Computed values

C49 ZrSi2(001) deposited on rhombohedral In5Cl9(01-12)
functional: r2SCAN+rVV10
remark: this method failed a lab check: work of separation
W_sep: 0.77 J m⁻²

hcp Er(10-11) deposited on cubic KHgF3(110)
functional: r2SCAN+rVV10
minimum interfacial distance: 2.07 Å
interface dipole barrier: -1.84 eV